DFT results

## ZrVS2Se2 in P-3m1, substitutional phosphorus impurity at the sulfur site (P_{S}), substituted fraction x = 1/8
r2SCAN+D3(BJ) results
remark: doubtful: the cells may differ in a second way, such as a distortion that only some of them made, so their differences needn't come from the stated change
lattice parameter along the a axis: 3.588 Å
c-axis length: 11.50 Å
ΔV_atom/V_atom: -1.091 %

## BaGa in I4/mmm, neutral barium vacancy (V_{Ba}) (12-fold site), periodic cell with 64 atoms
r²SCAN results
density of states within about 0.4 eV of the Fermi energy: 0.727 states/eV per atom

## ScCo4Sb2 in P42/mnm, (100) surface, 7.3 Å film
PBEsol results
E_surf: 1.5 J m-2

## AlIn2GaP3Sb in Pm
DD-r2SCANH results
theoretical band-gap energy: 1.3 eV

## CsSrBr3 in R3c, (11-20) surface, 8.4 Å film
HSEsol results
theoretical band-gap energy: 5.3 eV

## WMoS2Te2, neutral tungsten vacancy (V_{W}) in a sheet, periodic cell with 36 atoms
HSE12s results
remark: doubtful
CBM depth below vacuum: 4.3 eV

## BaSr2RuSb2O6 in P3m1
HSE06 results
theoretical band-gap energy: 0.0 eV

## Sc2FePt(110) in P4/mmm, 9.0 Å thick
PBEsol results
E_surf: 1.8 J m-2